Calculated properties

| compound | system | theory | remark | ΔE, separated reactants → adsorbed products [eV] | reaction energy from the separated reactants to the separated products [eV] |
|---|---|---|---|---|---|
| amorphous HfO₂ with 6.7 OH/nm² | reaction O-H* + Hf(OiPr)4 → O-Hf(OiPr)3* + iPrOH (Hf(OiPr)4 = tetraisopropoxohafnium) at a full inhibitor layer of (dimethylamino)trimethylsilane (bound by SiMe3(NMe2) + H* → SiC3H9* + C2H7N; 2.5 per nm²), 1.19 nm² supercell | ωB97M-V//r²SCAN+rVV10 | not checked against measurements; a surface atom is drawn up, over an unknown barrier; one patch of a glass that a learned potential made | -0.57 | 0.24 |